Simulation summary

1. zincblende SiGe (F-43m), S_Si defect, ordered alloy phase, nearly tetrahedral (~Td) spin-1/2 center, charge state +1: PBEsol on HSE06 geometries total germanium spin population 0.64 electrons, total sulfur spin population 0.06 electrons, total silicon spin population 0.30 electrons